At the r²SCAN on r²SCAN+rVV10 geometries level, a C atom (bonded to O and Ru, and to 2 Ru and Al of the surface; one of 3 alike) of intact adsorbed tricarbonyl(2,3-dimethylbutadiene)ruthenium on clean RuAl(110) surface (adsorbate coverage of 1.00 per nm²) (remark: at best metastable, as a reacted form is lower) shows a Q_Bader of C (ground state) of 0.32 e, a net Bader charge of the core-ionized carbon atom, core-hole charge included of -0.32 e, a Bader electron gain ΔN of the adsorbate in response to core ionization (overestimates the transferred charge) of 1.05 and a range (max − min) of C 1s shifts over like atoms in the initial-state approximation of 0.07 eV.
According to r²SCAN on r²SCAN+rVV10 geometries, a C atom (in C6H16NSi; bonded to 3 H and C; one of 4 alike) of reacted SiH3(NiPr2) (split into C6H16NSi (on Si) and H (on Si)) on bare Si(100) slab with p(2×2) dimer buckling (adsorbate coverage of 0.85 per nm²) (remark: other products may be lower) has a Q_Bader of C (ground state) of 0.07 e, a net Bader charge of the core-ionized carbon atom, core-hole charge included of -1.09 e, a Bader electron gain ΔN of the adsorbate in response to core ionization (overestimates the transferred charge) of 0.29 and a range (max − min) of C 1s shifts over like atoms in the initial-state approximation of 0.20 eV.
According to r²SCAN on r²SCAN+rVV10 geometries, a C atom (in C6H5S; bonded to H and 2 C, and to O of the surface) of reacted PhSH (split into C6H5S (on O and Ru) and H (on Ru)) on Ru(0001) surface with a 1/4 ML p(2×2) oxygen adlayer in hcp hollow sites (adsorbate coverage of 0.99 per nm²) (remark: other products may be lower) has a Q_Bader of C (ground state) of 0.64 e, a net Bader charge of the core-ionized carbon atom, core-hole charge included of -0.48 e and a Bader electron gain ΔN of the adsorbate in response to core ionization (overestimates the transferred charge) of 1.19.
At the r²SCAN on r²SCAN+rVV10 geometries level, a C atom (bonded to 2 H, C and Al; C-C 1.53 Å, C-Al 1.96 Å) of intact adsorbed AlEt3 on pristine am-InGaZnO₄ surface (adsorbate coverage of 0.86 per nm²) (remark: one small patch, and a learned potential made the glass; at best metastable, as a reacted form is lower) shows a Q_Bader of C (ground state) of -0.61 e, a net Bader charge of the core-ionized carbon atom, core-hole charge included of -1.30 e and a Bader electron gain ΔN of the adsorbate in response to core ionization (overestimates the transferred charge) of 0.14.
According to r²SCAN on r²SCAN+rVV10 geometries, a C atom (bonded to 3 F and C; one of 2 alike) of intact adsorbed hexafluoroacetylacetone (enol) on hydroxylated monoclinic ZrO₂(-111) surface (4.5 bridging OH/nm²) (adsorbate coverage of 0.75 per nm²) (remark: at best metastable, as a reacted form is lower; a bond of the surface opens) has a Q_Bader of C (ground state) of 1.87 e, a net Bader charge of the core-ionized carbon atom, core-hole charge included of 0.93 e, a Bader electron gain ΔN of the adsorbate in response to core ionization (overestimates the transferred charge) of 0.18 and a range (max − min) of C 1s shifts over like atoms in the initial-state approximation of 0.17 eV.
At the r²SCAN on r²SCAN+rVV10 geometries level, a C atom (bonded to H and 2 C) of gaseous 2,2,6,6-tetramethyl-3,5-heptanedione (enol) (Hthd) (isolated molecule) shows a Q_Bader of C (ground state) of -0.06 e and a net Bader charge of the core-ionized carbon atom, core-hole charge included of -1.27 e.
According to r²SCAN on r²SCAN+rVV10 geometries, a C atom (bonded to 3 H and Si; one of 3 alike) of intact adsorbed SiMe3F on bare NiAl(110) (coverage 1.08 per nm²) has a Q_Bader of C (ground state) of -0.75 e and a range (max − min) of C 1s shifts over like atoms in the initial-state approximation of 0.14 eV.
According to r²SCAN on r²SCAN+rVV10 geometries, a C atom (in C6H18N3Si; bonded to 3 H and N; C-N 1.47 Å; one of 5 alike) of reacted SiH(NMe2)3 (split into C6H18N3Si (on Rh) and H (on Rh)) on clean Rh(111) (adsorbate coverage of 1.01 per nm²) (remark: other products may be lower) has a Q_Bader of C (ground state) of 0.31 e, a net Bader charge of the core-ionized carbon atom, core-hole charge included of -0.80 e, a Bader electron gain ΔN of the adsorbate in response to core ionization (overestimates the transferred charge) of 0.58 and a range (max − min) of C 1s shifts over like atoms in the initial-state approximation of 0.08 eV.
At the r²SCAN on r²SCAN+rVV10 geometries level, a C atom (in C2F3O2; bonded to 3 F and C) of reacted CF3COOH (split into C2F3O2 (on Mo) and H (on Mo)) on Mo(110)-(2×1) with 0.5 ML of O in threefold hollow sites (adsorbate coverage of 0.89 per nm²) (remark: other products may be lower) shows a Q_Bader of C (ground state) of 1.92 e, a net Bader charge of the core-ionized carbon atom, core-hole charge included of 0.88 e and a Bader electron gain ΔN of the adsorbate in response to core ionization (overestimates the transferred charge) of 0.57.
At the r²SCAN on r²SCAN+rVV10 geometries level, a C atom (in CH3Al; bonded to 3 H and Al) of reacted AlMe3 (split into CH3Al (on O) and 2 × CH3 (on Al)) on clean (0001) face of Al₂O₃ in the alpha phase (adsorbate coverage of 0.73 per nm²) (remark: other products may be lower) shows a Q_Bader of C (ground state) of -0.77 e, a net Bader charge of the core-ionized carbon atom, core-hole charge included of -1.39 e and a Bader electron gain ΔN of the adsorbate in response to core ionization (overestimates the transferred charge) of 0.12.
At the r²SCAN on r²SCAN+rVV10 geometries level, a C atom (in C5MoO5; bonded to O and Mo; one of 5 alike) of the adsorbed product of the step Mo(CO)6 → Mo(CO)5* + CO* on bare Al(111) (coverage 0.91 per nm²) (remark: the product may have lower forms) shows a Q_Bader of C (ground state) of 0.78 e, a net Bader charge of the core-ionized carbon atom, core-hole charge included of 0.12 e and a Bader electron gain ΔN of the adsorbate in response to core ionization (overestimates the transferred charge) of 0.96.
At the r²SCAN on r²SCAN+rVV10 geometries level, a surface C atom (bonded to 3 Si, and to O of the adsorbate; 0.5 Å below the adsorbate-free surface's top heavy atom) beside adsorbed atomic O on 4H-SiC(0001):H (one H on every first-layer Si) (adsorbate coverage of 1.02 per nm²) (remark: at best metastable, as a reacted form is lower; a bond of the surface opens) shows a Q_Bader of C (ground state) of -1.54 e and a net Bader charge of the core-ionized carbon atom, core-hole charge included of -1.47 e.